Calculated properties

| crystal | case | method | remark | ¹⁷O C_Q [MHz] | quadrupolar asymmetry parameter ηQ |
|---|---|---|---|---|---|
| a-InGaZnO4 cooled at a rate of 270 × 10¹² K/s | O atom (bonded to 1 Ga and 3 Zn; 3.77 Å from the defect) at an O vacancy holding one H (charge -1; as H on metal; the missing O was bonded to 2 In and 2 Ga; nearest metals Ga at 1.8 Å, Ga at 2.3 Å, In at 2.5 Å, Zn at 3.4 Å and In at 3.5 Å) | DFT-r2SCAN | such values missed their lab check; a learned potential made the glass; the structure isn't a minimum in HSE06; it may ionize in a larger cell; metals trap two of the electrons, and in HSE06 such forms are almost never as stable as charge +1; includes a lasting rearrangement of the glass | 1.51 | 0.52 |